formula, symmetry, case, method, change in volume [%]
ordered BaZr₀.₅Ti₀.₅O₃, "P4/mmm, tetragonal", at p = 4 GPa, PBEsol, -2.219